First-principles data

r²SCAN run on Fe3Co2Pt4 (C2/m), (100) surface, 7.9 Å film finished: work function = 4.39 eV
PBEsol run on ordered HgAl1.5Ga0.5Se2 (Cm) finished: average bond length from Al to its 4 closest atoms = 2.467 Å
HISS run on KMoPO5Cl (P4/nmm), Si substituting for P, 1/4 substitution (remark: doubtful) finished: calculated largest spacing between adjacent energy levels near the Fermi level = 2.700 eV
PBEsol run on NbGaF6 (P312), neutral vacancy on the F sublattice, 24-atom cell, chemical potentials of the pure elements finished: defect formation enthalpy ΔHf = 4.92 eV
HLE16 run on Cu2Al2STe3 (C2), Cl substituting for S, 1 in 4 finished: maximum spin magnetic moment on a single atom = 0.159 Bohr magnetons
r²SCAN run on Fe7Pt (Im-3m), neutral N interstitial, 32-atom cell finished: maximum atomic displacement in the host lattice = 0.331 Å
r²SCAN run on Y2CoAl (1 1 0) (P4/mmm), film thickness 9.6 Å finished: work function = 3.63 eV
WC run on YCu4Al2 (1 0 1) (I4/mmm), film thickness 4.0 Å finished: density of states N(E) averaged over approximately EF ± 0.2 eV = 0.598 states/eV per atom
r²SCAN run on RbBr4 (P1), Ba substituting for Rb (9-fold site), 1/6 substitution finished: total magnetization of the cell = 1 Bohr magnetons, maximum spin magnetic moment on a single atom = 0.272 Bohr magnetons
PBEsol run on Hf9In2Al (P4/mmm), neutral interstitial H atom, 24-atom cell, chemical potentials of the pure elements finished: defect formation enthalpy ΔHf = -0.71 eV
HSE06 run on AgBO2 (1 1 0) (I-42d), film thickness 4.9 Å finished: surface energy per unit area = 0.03 J/m2
PBEsol+DMFT run on C11b Cr2Al (I4/mmm), Be substituting for Cr, 1 in 18 finished: highest long-lived on-site d-electron moment in the paramagnetic (PM) phase = 0.292 Bohr magnetons, maximum short-time (τ = 0) d-shell moment = 1.979 Bohr magnetons
HSE06 run on L12 Pt3In (Pm-3m), Bi substituting for In, 1/8 substitution finished: density of states N(E) averaged over approximately EF ± 0.4 eV = 0.519 states/eV per atom
PET-OMAD-S (machine-learned potential) run on LiYS2 (I41/amd) finished: mean atomic volume = 19.8 Å^3/atom
SevenNet-l3i5 (machine-learned potential) run on RbK4CuSb2 (10-10) (R-3m), film thickness 8.5 Å finished: surface energy per unit area = 0.15 J/m2
PET-MAD-S 1.6 (machine-learned potential) run on Ba3AgAu3In2 (Cm) finished: VRH shear modulus G = 16.28 GPa, Young's modulus E in the Hill approximation = 43.26 GPa, highest zone-center phonon frequency of the computed cell = 140.0 cm^-1, mixing enthalpy with respect to C2/m Ba3Au4In2 and C2/m Ba3Ag4In2 = -5.538 meV atom⁻¹, ν_VRH = 0.328, polycrystalline longitudinal sound velocity = 2.757 km s⁻¹
HSE12s+SOC run on SrPd2In (R-3m) finished: density of states N(E) averaged over approximately EF ± 0.2 eV = 0.418 states/eV per atom
HSE06 run on LaAlGe2 (Cmcm), (001) surface, 9.4 Å film (remark: doubtful: it includes the strain energy of another functional's geometry) finished: surface energy per unit area = 0.46 J/m2
MACE-MPA-0 (machine-learned potential) run on Y3PtGa3Sn2 (P-62m) finished: VRH shear modulus G = 26.78 GPa, Young's modulus E in the Hill approximation = 71.16 GPa, c11 = 87.26 GPa, c12 = 57.70 GPa, c13 = 51.60 GPa, c33 = 133.7 GPa
MGGAC run on Ag8As (I4/mmm), Pd substituting for Ag (next to 10 Ag and 2 As), 1 in 24 finished: density of states N(E) averaged over approximately EF ± 0.4 eV = 0.297 states/eV per atom
r²SCAN run on LiVSe2 (11-20) (R3m), film thickness 6.7 Å finished: surface energy per unit area = 0.77 J/m2
PET-MAD-S 1.6+D3(BJ) (machine-learned potential) run on ordered GeTe0.25S0.75Se (P1) finished: heat of formation = -0.32 eV/atom
PET-OMat-S (machine-learned potential) run on Sc4AsSe3 (1 0 0) (I4/mmm), film thickness 5.4 Å finished: surface energy per unit area = 0.38 J/m2
PBEsol run on ilmenite LiNbO3, Er substituting for Nb, 1/8 substitution (remark: doubtful: the cells may differ in a second way, such as a distortion that only some of them made, so their differences needn't come from the stated change) finished: lattice constant a = 5.242 Å, c lattice constant = 14.17 Å, average distance from the dopant site to its 6 nearest neighbors = 2.121 Å, relative change in volume per atom = 1.638 %